Computed values

tetragonal Al1 Ba1 Ga1 Se4 (space group P4/nbm, #125), +1.5% biaxial strain parallel to (001) / GGA-PBEsol / minimum optical phonon frequency ω$_{min}$ at the Γ point (imaginary modes negative) 33.34 1/cm
D019 WCo3 (space group P63/mmc), -2% biaxial strain in the (0001) plane / PET-OMat-S (machine-learned potential) / strain energy 16.60 meV per atom / half-trace of the in-plane stress tensor (compression negative) -12.10 GPa
Pt2Mo-type MoNi$_{2}$ / HSE / D(E) averaged from about 0.2 eV below to about 0.2 eV above E$_{F}$ 0.445 states/eV per atom / Fermi-surface average of v$_{F}$ 6.130 10⁵ m/s
cubic Nb1 Ru2 Zn1 (space group Fm$\bar{3}$m, #225), 10 GPa / HSE (remark: without LO-TO splitting) / top zone-centre optical mode 227 1/cm
tetragonal aluminum phosphide (AlP) (space group P4$_{2}$/mnm, #136), +0.5% biaxial strain parallel to (100) / rSCAN / strain energy 0.481 meV per atom / half-trace of the in-plane stress tensor (compression negative) 0.669 GPa
monoclinic As1 B4 N1 P2 (space group Cm, #8) / GGA-PBEsol / calculated E$_{gap}$ 0.23 eV
AuCuAg (space group P3m1) / GGA-PBEsol / minimum optical phonon frequency ω$_{min}$ at the Γ point (imaginary modes negative) 55.01 1/cm
PbSn4Te5 (space group R-3m) / HSE / calculated E$_{gap}$ 0.41 eV